Calculated properties

At the DFT-r2SCAN level, the (11-20) surface of ZrAg2 (P6/mmm) shows a surface energy of 1.55 J/m².

According to DFT-r2SCAN, Ga2FeN3 (Pmn21) has a density of 5.80 g/cm³, an energy above competing phases of 25 meV/atom and a cohesive energy of 4.58 eV/atom.

According to a constant relaxation time in r2SCAN with spin-orbit coupling, CdHgTe2 (R3m) (temperature: 300, doping: 20) has a Seebeck coefficient with 10²⁰ holes per cm³ at 300 K from the bands alone of 98 μV/K.

According to DFT-r2SCAN, Pt2B (P63/mmc) has a formation energy of -0.19 eV per atom.

According to DFT-r2SCAN, TiPtO4 (I41md) has a shear modulus of 88 GPa and a Young's modulus of 236 GPa.

At the DFT-r2SCAN level, Hf6Al2O (Fm-3m) shows a computed band gap of 0.00 eV.

According to TASK, Sr2AgSc2Ge2VO12 (C2/c) has a computed band gap of 2.47 eV.

According to DFT-r2SCAN, aluminum vanadate (Cmcm) has a formation energy of -2.85 eV per atom.

At the DFT-r2SCAN level, MnMgB4 (Cmmm) shows a formation energy of -0.29 eV per atom.

At the DFT-r2SCAN level, the (100) surface of LiCu2Zn2Al7 (P4/mmm) shows a work function of 4.08 eV.

In experiments on ZnGa2O4 (Fd-3m), the bulk modulus is 233 GPa (spinel). At the DFT-r2SCAN level, spinel ZnGa2O4 (Fd-3m) shows a bulk modulus of 197 GPa.

At the DFT-r2SCAN level, NiCoFe2 (P2/m) shows a density of 8.32 g/cm³, an energy above competing phases of 46 meV/atom, a cohesive energy of 4.80 eV/atom and a states at Fermi level of 0.42 per eV per atom.

At the r2SCAN+rVV10 level, Ga3CsSe5 (P21/c) (non-spin-polarized) shows a volume of 29.9 Å³ per atom.

According to DFT-r2SCAN, GaAl3As4 (P-43m) has a bulk modulus of 75 GPa.

According to DFT-r2SCAN, WInGdO6 (Pna21) has a volume of 12.7 Å³ per atom.

At the HSE06 with independent particles, at long wavelengths level, Hg5CdS6 (C2) (wavelength: 193) shows a long-wave refractive index by independent particles on HSE06's bands of 2.41 and a long-wave birefringence by independent particles on HSE06's bands of 0.223.

At the DFT-r2SCAN level, the (101) surface of BiTeF (P4/nmm) shows a surface energy of 0.08 J/m².

At the HSEsol level, CdZnS4 (P21/c) shows a volume of 18.7 Å³ per atom.

At the DFT-r2SCAN level, Ga2Pt3 (R-3m) shows a magnetic moment of 0.00 μB per atom.

At the r2SCAN+U level, SrMnC2O6 (R32) shows a formation energy of -2.17 eV per atom.

According to r2SCAN+rVV10, Sn2BeZnCs4Te8 (Cc) has a bulk modulus of 20 GPa.

According to DFT-r2SCAN, the (012) facet of MgSi (P21/m) has a surface energy of 0.74 J/m².

According to r2SCAN+U, NiCs5O4 (P21/c) has a computed least direct gap of 1.76 eV.

According to r2SCAN, quasi-harmonic to first order, Zr2Tm (P6/mmm) has a mean linear thermal expansion at 300 K by r2SCAN of 8.2 10⁻⁶/K, a mean linear thermal expansion from 300 to 1000 K by r2SCAN of 8.7 10⁻⁶/K, a mean Grüneisen parameter at 300 K by r2SCAN of 1.13 and a thermal pressure coefficient at 300 K by r2SCAN of 1.87 MPa/K.

According to r2SCAN's bands fitted to HSE06's (with spin-orbit coupling), InY3Te6 (Cmc21) (temperature: 900, bands: hse06, carriers: holes, doping: 19) has a band gap of the bands used, in HSE06 with spin-orbit coupling of 1.23 eV.

At the DFT-r2SCAN level, V9CN8 (P-6m2) shows a density of 6.28 g/cm³, an energy above competing phases of 49 meV/atom, a cohesive energy of 6.11 eV/atom and a states at Fermi level of 0.34 per eV per atom.

At the r2SCANh level, Ge4SiO4Te2S4 (I-4) shows a formation energy of -1.10 eV per atom.

According to DFT-HSE06, strontium metatantalate (P-31m) has a magnetic moment of 0.00 μB per atom.

At the rev-vdW-DF2 level, Sn2Cd2Sb3 (R-3m) shows a formation energy of 0.02 eV per atom.

At the DFT-r2SCAN level, Mo2TiC2 (R-3m) shows a volume of 11.5 Å³ per atom.

At the DD-r2SCANH with spin-orbit coupling level, Cs2BeGeTe4 (Cc) shows an excess of the least direct gap over the band gap by DD-r2SCANH of 0.00 eV.

At the r2SCAN+rVV10 level, CdCuGe3As5 (P1) shows a volume of 23.0 Å³ per atom.